formula & space group & expt. & method & result \\
\hline
Cl6 Re1 Ru1 & P-31m & - & r2SCAN+rVV10 & density 4.46 g/cm³; energy above competing phases 53 meV/atom; cohesive energy 3.64 eV/atom \\
CaPtSi3 & I4mm & - & DFT-PBE & density 5.93 g/cm³; energy above competing phases -24 meV/atom; cohesive energy 4.87 eV/atom; states at Fermi level 0.30 per eV per atom \\
CaRu2As2 & I4/mmm & - & r2SCAN+rVV10 & density 7.29 g/cm³; energy above competing phases -73 meV/atom; cohesive energy 5.08 eV/atom; states at Fermi level 0.27 per eV per atom \\
As1 Cu1 O4 & P4₂/m & - & DFT-r2SCAN & density 4.28 g/cm³; energy above competing phases 111 meV/atom; cohesive energy 3.93 eV/atom \\
AuAsSe & P21/c & - & r2SCAN+rVV10 & density 8.13 g/cm³; energy above competing phases -10 meV/atom; cohesive energy 3.28 eV/atom \\
Ag1 O1 & P4/mbm & Ag1 O1 (P21/c): density 7.5 g/cm³ (298 K) & DFT-PBE & density 7.20 g/cm³; energy above competing phases 42 meV/atom; cohesive energy 2.88 eV/atom; states at Fermi level 0.51 per eV per atom \\
Au1 Bi1 O2 & C2/c & - & DFT-r2SCAN & density 9.45 g/cm³; cohesive energy 3.60 eV/atom \\
Ba2 F2 Te3 Zn2 & I-4m2 & - & DFT-r2SCAN & density 5.59 g/cm³; energy above competing phases 2 meV/atom; cohesive energy 3.85 eV/atom \\